Calculated properties

An Irᵢ× center in Ba₂IrRh₃Sn₄ (space group P-4m2) (relative to the pure elements, supercell of 30 atoms) was studied in rev-vdW-DF2 (remark: doubtful: it includes the strain energy of another functional's geometry), where its formation enthalpy equals 2.4 eV.
Within r2SCANh, a V_Cs× center in CsH (space group P-6m2) (36-atom supercell) is found to have a computed largest eigenvalue gap in the neighborhood of the Fermi level of 3.375 eV and a maximum site-projected spin moment of 0.029 μ_B. Experimentally, CsH (Fm-3m) has a band gap of 4.4 eV (at zero pressure).
Ga₂O₄Sr (space group Fd-3m) was studied in DFT-r2SCAN, where its B0 equals 153 GPa.
Within DFT-r2SCAN, Al₂B₂BaO₇ (space group R32) is found to have an onset energy of strong light absorption (abs. coeff. 10/μm) of 6.945 eV, a reflectance at 589 nm of 4.985 %, a refractive index at a wavelength of 589 nm of 1.575, an imaginary part of the refractive index at 589 nm of 0.000, a refractive index at a wavelength of 193 nm of 1.828 and an imaginary part of the refractive index at 193 nm of 0.044.
Within DFT-r2SCAN, BaGePRh₂(100) surface (space group I4mm) (4.0 Å thick film) is found to have a nearest-neighbor distance averaged over all atoms of 2.486 Å, a film thickness measured between the outermost atomic centers of 4.004 Å and a smallest interatomic separation of 2.244 Å.
Within r2SCAN+SOC, Au₃In₂Sb (space group C2/m) (remark: doubtful) is found to have a density of states within about 0.4 eV of the Fermi energy of 0.370 states/eV per atom.
The (010) surface of Ga2PAs (space group P21/m) (5.9 Å film) was studied in DFT-PBEsol, where its surface energy γ equals 0.9 J/m2.
A Sn_P center (site 2 of 2) in ordered InP₀.₆As₀.₄ (space group C2/m) (sublattice concentration 1/9) was studied in r2SCAN-L, where its density of states within about 0.4 eV of the Fermi energy equals 0.455 states/eV per atom.
TiV₃(010) surface (space group Cmcm) (8.6 Å thick film) was studied in DFT-r2SCAN, where its WF equals 4.7 eV.
Within r2SCAN-L, the (110) surface of MgSc4Zr (space group P4/mmm) (11.3 Å film) is found to have a density of states within about 0.2 eV of the Fermi energy of 1.707 states/eV per atom.
Within PET-OMAD-S (machine-learned potential), a Taᵢ× center in Hf₂MoSi₂Ta (space group Pmc2₁) (relative to the pure elements, supercell of 24 atoms) is found to have a formation enthalpy of 6.8 eV.
Within PET-OMat-S (machine-learned potential), a neutral In interstitial in Sr9In3O2 (space group P-3m1) (28-atom cell, from the pure elements) is found to have a formation enthalpy of 2.1 eV.
YHfSb (space group P4/nmm) was studied in DFT-PBEsol, where its formation energy from the elements equals -0.8 eV per atom.
AuS₂Tl(100) surface (space group P4/mbm) (3.7 Å thick film) was studied in vdW-DF3-opt2, where its conduction band minimum below the vacuum level equals 4.9 eV.
A Sr_Cs center in Cs₂Ge₃Te₅ (space group C2/m) (sublattice concentration 1/6) was studied in r2SCAN+rVV10 (remark: doubtful: it includes the strain energy of another functional's geometry), where its ΔE_sub equals -0.9 eV.
GaNi₂P (space group P2₁/c) was studied in DFT-PBEsol, where its density of states within about 0.4 eV of the Fermi energy equals 0.327 states/eV per atom, its Voigt–Reuss–Hill shear modulus equals 63.40 GPa, its Young's modulus (Voigt–Reuss–Hill average) equals 168.3 GPa, its ν_VRH equals 0.327, its vL (polycrystal) equals 5.774 km/s and its polycrystalline transverse sound velocity equals 2.927 km/s.